{"formula": "VBPO", "sg": "P4/nmm, #129", "xc": "MS2", "remark": "doubtful: it includes the strain energy of another functional's geometry", "E_f [eV/atom]": -0.62}
{"formula": "Ba₃Zn₂Sn₄", "sg": "C2/m, #12", "case": "+2% (001) biaxial strain", "xc": "optB88-vdW", "N(E) within ~0.2 eV of EF [states/eV per atom]": 0.238}
{"formula": "MgGeF₆", "sg": "P-31c, #163", "xc": "PBEsol", "E_f [eV/atom]": -2.88}
{"formula": "Rb₂Na₂Pb₄SbAs₃", "sg": "Cm, #8", "case": "+2% (001) biaxial strain", "xc": "r2SCAN", "hole conductivity effective mass (directional harmonic mean) [mₑ]": 0.409, "E_strain [meV/atom]": 3.592, "mean in-plane normal stress in the tension-positive convention [GPa]": 0.832}
{"formula": "Ni₂Ge", "sg": "P6₃/mmc, #194", "case": "-1.6% strain applied along the [11-20] axis", "xc": "r2SCAN", "cell volume per atom [Å³/atom]": 11.5}
{"formula": "1T-PtS₂", "xc": "DD-PBE0", "calculated smallest direct gap [eV]": 1.293}
{"formula": "V3WSi2C6", "sg": "P3m1", "case": "P3m1 order with 8% unlike pairs", "xc": "rMS-RPBEl", "spin polarization around the Fermi energy [%]": 6.37, "largest atomic spin magnetic moment [μ_B]": 0.277}
{"formula": "Al5Te6", "sg": "C2/m", "xc": "MACE-MPA-0 (machine-learned potential)", "E_f [eV/atom]": -0.33}
{"formula": "NbSn₂SSe₅", "sg": "P3m1, #156", "case": "under an applied pressure of 3 GPa", "xc": "LDA", "N(E) within ~0.2 eV of EF [states/eV per atom]": 0.271}
{"formula": "Co₆CdCu₂Si₃", "sg": "Cmmm, #65", "xc": "PBEsol", "volumetric mass density [g cm⁻³]": 8.445, "mean nearest-neighbour distance [angstrom]": 2.357, "lattice parameter a [angstrom]": 3.798, "lattice constant b [angstrom]": 11.41, "unit cell dimension c [angstrom]": 6.147, "mean Cu-site bond distance (CN = 12) [angstrom]": 2.609}
{"formula": "Ba₂PtO₂F₂", "sg": "I4/mmm, #139", "xc": "HSE06", "remark": "doubtful", "calculated smallest direct gap [eV]": 2.210}
{"formula": "KCN", "sg": "Cc, #9", "case": "under an applied pressure of 2 GPa", "xc": "DD-PBE0", "strong optical absorption onset E_onset at 10 μm⁻¹ [eV]": 10.25, "spectral reflectance at 589 nm [%]": 3.414, "index of refraction at 589 nm": 1.453, "imaginary refractive index (589 nm)": 0.000, "index of refraction at 193 nm": 1.528, "imaginary refractive index (193 nm)": 0.000, "measured": "KCN (Fm-3m) at ambient pressure: refractive index 1.41 (single crystal, at 589 nm, 298 K)"}
{"formula": "Cr₄Co₂CAs", "sg": "P-3m1, #164", "xc": "r2SCAN", "E_f [eV/atom]": 0.44}
{"formula": "Ag₂CuSiS₂Se₂", "sg": "C2, #5", "xc": "HSE06", "calculated bandgap energy [eV]": 0.00}
{"formula": "CuAuSn8", "sg": "C222", "case": "-0.8% biaxial strain in the (010) plane", "xc": "r2SCAN", "E_strain [meV/atom]": 1.103, "mean in-plane normal stress in the tension-positive convention [GPa]": -0.871}
{"formula": "HfNb2Mo", "sg": "Immm", "case": "on the lattice of TiNb2Mo", "xc": "PBEsol", "N(E) within ~0.2 eV of EF [states/eV per atom]": 1.058, "Fermi-surface average of vF [10⁵ m/s]": 4.443}
{"formula": "NiCo₄Ga₃", "sg": "P4/mmm, #123", "xc": "PBEsol", "N(E) within ~0.2 eV of EF [states/eV per atom]": 0.794, "spin polarization around the Fermi energy [%]": -45.66, "largest atomic spin magnetic moment [μ_B]": 0.907}
{"formula": "Mg₂HfZrRh₂Ga₂", "sg": "Fmm2, #42", "xc": "WC", "N(E) within ~0.4 eV of EF [states/eV per atom]": 0.483}
{"formula": "RaAg₂SiSe₄", "sg": "I222, #23", "xc": "PET-MAD-S 1.6 (machine-learned potential)", "remark": "doubtful: it relaxed to a cell whose proportions differ from the given one's by over 8%", "cell volume per atom [Å³/atom]": 27.7}
{"formula": "Ca₂TiO₄", "sg": "I4/mmm, #139", "xc": "TASK", "hole conductivity effective mass (directional harmonic mean) [mₑ]": 1.476}
{"formula": "In₄Bi", "sg": "Cmce, #64", "xc": "PBEsol", "volumetric mass density [g cm⁻³]": 7.666, "mean nearest-neighbour distance [angstrom]": 2.987, "lattice parameter a [angstrom]": 11.84, "lattice constant b [angstrom]": 7.143, "unit cell dimension c [angstrom]": 6.844, "minimum distance from Bi to any other atom [angstrom]": 3.114}
{"formula": "Cs₂TeCl₄I₂", "sg": "I4/m, #87", "xc": "PBEsol", "E_f [eV/atom]": -1.26}
{"formula": "InAl₂B₂BiSb₄", "sg": "Imm2, #44", "xc": "optPBE-vdW", "N(E) within ~0.2 eV of EF [states/eV per atom]": 0.090}
{"formula": "Ti₄SiC₃ MAX phase", "case": "lattice parameters set to Ti₄GaC₃ values", "xc": "r2SCAN", "N(E) within ~0.4 eV of EF [states/eV per atom]": 0.278}